compound  space group  experiment  functional  theoretical widest gap near the Fermi level [eV]  theoretical gap between filled and empty levels [eV]
antimony selenoiodide  Pnma, #62  band gap 1.66 eV (indirect)  DFT (LDA)  1.224  1.224